Computed values

the reaction H2O* → OH* + H* on Mo(110) precovered with 2.3 (EtCp) per nm², 1.75 nm² cell by rev-vdW-DF2 (remark: this method missed its lab check on clean surfaces' barriers) → intrinsic activation energy of the surface step, from the adsorbed reactant 0.22 eV, reverse activation barrier from the separately adsorbed products 1.80 eV